Computed values

According to DFT (r2SCAN), W segregated at the Σ7 (321)[-111] symmetric tilt grain boundary in fcc Cu (solute on the Cu site 0.5 Å away from the interface plane, boundary area of 0.96 nm² per solute atom) (remark: this method missed its lab check) has a segregation energy from a substitutional site in bulk Cu (negative if bound) of -0.39 eV.